First-principles data

- wurtzite AlN (space group P63mc), Co on Al's site, charge 0, spin 2, about Cs symmetry, nucleus: N with 3 Al at 1.88 Å and 1 Co at 1.96 Å, 1.96 Å from the atom with the most spin: r²SCAN on HSE06 geometries ¹⁴N nuclear quadrupole coupling constant 0.80 MHz, net unpaired spin inside the atomic Voronoi polyhedron 0.207 electrons